- GaCr3TiSe8 (R3m): r2SCAN centroid of the Ga-projected phonon DOS 171 1/cm, centroid of the Cr-projected phonon DOS 220 1/cm, centroid of the Ti-projected phonon DOS 235 1/cm, centroid of the Se-projected phonon DOS 156 1/cm
- ZnFeP₂O₈ (P2₁/m, monoclinic): r²SCAN+U mean vibrational frequency 455 1/cm, Debye temperature θD from the average phonon frequency 873 K, maximum phonon gap width Δω_max 277 1/cm, energy of zero-point lattice vibrations 84.6 meV/atom, specific heat at constant volume at 298 K 0.654 J/g·K